DFT results

Q: What does PET-OMAD-S+D3(BJ) (machine-learned potential) give for CaMgSe<sub>2</sub> (Cmcm, no. 63)?
A: The lowest zone-centre optic mode frequency (negative when imaginary) is 65.07 cm⁻¹.

Q: What does r2SCAN give for ordered ZnS<sub>0.625</sub>Te<sub>0.375</sub> (P3m1, no. 156)?
A: The lowest zone-centre optic mode frequency (negative when imaginary) is 25.94 cm⁻¹, the average lattice thermal conductivity at room temperature is 8.115 W/m·K, the κ<sub>L</sub> (⊥ c, 300 K) is 9.047 W/m·K and the directionally averaged lattice thermal conductivity at room temperature without isotope scattering is 8.365 W/m·K.

Task: estimate the HSE06 result for KRbMg<sub>3</sub>GeP<sub>4</sub> (P2, no. 3) (uniaxial strain ∥ [001]: -1.2%).
Answer: lowest zone-centre optic mode frequency (negative when imaginary) 50.45 cm⁻¹

Q: What does PBEsol give for TlInCd2F4Cl2 (I4mm) (at 2 GPa)?
A: The lowest zone-centre optic mode frequency (negative when imaginary) is 43.32 cm⁻¹, the mean clamped-ion dielectric constant is 3.889 and the isotropically averaged refractive index n(λ → ∞) is 1.972.

Task: estimate the HSE06+D3 result for H2As2ZrO6 (P-3m1).
Answer: lowest zone-centre optic mode frequency (negative when imaginary) -78.81 cm⁻¹

Q: What does PBEsol give for InAl<sub>3</sub>N<sub>3</sub>As (P3m1, no. 156)?
A: The lowest zone-centre optic mode frequency (negative when imaginary) is 72.11 cm⁻¹.

Q: What does HSE06 give for CsMgAgS<sub>2</sub> (Cmme, no. 67)?
A: The lowest zone-centre optic mode frequency (negative when imaginary) is 26.30 cm⁻¹.

Task: estimate the PBEsol result for Mg<sub>2</sub>Cd<sub>3</sub>ZnTe<sub>6</sub> (P-4m2, no. 115).
Answer: lowest zone-centre optic mode frequency (negative when imaginary) 25.64 cm⁻¹

Task: estimate the HSE06 result for LaBrClI (Pm, no. 6) ([100], [010] shear strain component = +1.12%).
Answer: lowest zone-centre optic mode frequency (negative when imaginary) 58.22 cm⁻¹

Q: What does PBEsol give for HfZr<sub>5</sub>C<sub>3</sub>N<sub>3</sub> (P3m1, no. 156)?
A: The lowest zone-centre optic mode frequency (negative when imaginary) is 74.99 cm⁻¹, the basal-plane resistivity due to electron-phonon scattering at room temperature is 40.07 micro-ohm cm, the phonon-limited electrical resistivity ρ<sub>c</sub> at room temperature is 33.00 micro-ohm cm, the e-ph coupling constant is 0.636 and the electronic mean free path ℓ at room temperature is 6.484 nm.

Task: estimate the r2SCAN result for BaAu3Ag2 (P6/mmm).
Answer: lowest zone-centre optic mode frequency (negative when imaginary) 39.04 cm⁻¹

Task: estimate the PBEsol result for InAlSe<sub>3</sub> (R32, no. 155).
Answer: lowest zone-centre optic mode frequency (negative when imaginary) 60.12 cm⁻¹

Q: What does r2SCAN give for YWN3 (R3c) (-1% uniaxial strain along [11-20])?
A: The lowest zone-centre optic mode frequency (negative when imaginary) is 112.4 cm⁻¹, the mean clamped-ion dielectric constant is 10.83 and the isotropically averaged refractive index n(λ → ∞) is 3.291.

Task: estimate the vdW-DF3-opt2 result for H5NBr2 (Imm2).
Answer: lowest zone-centre optic mode frequency (negative when imaginary) 63.23 cm⁻¹

Task: estimate the HSE06 result for Y<sub>6</sub>LuScO<sub>2</sub> (Fm-3m, no. 225).
Answer: lowest zone-centre optic mode frequency (negative when imaginary) 48.24 cm⁻¹

Task: estimate the vdW-DF result for RbCuSe (P-6m2, no. 187).
Answer: lowest zone-centre optic mode frequency (negative when imaginary) 78.18 cm⁻¹